Calculated properties

Compound & Space group & Theory & Result \\
\hline
Cd2SeTe & R3m & DFT (PBEsol) & cell length a 4.437 Å; cell length c 21.72 Å \\
CaMg₂I₆ & #12 & PBE+D3(BJ) & cell length a 15.55 Å; cell length b 4.215 Å; cell length c 10.07 Å; D_calc 4.425 g cm⁻³; average nearest-neighbor distance 2.939 Å; β angle of the conventional unit cell 104.8 deg \\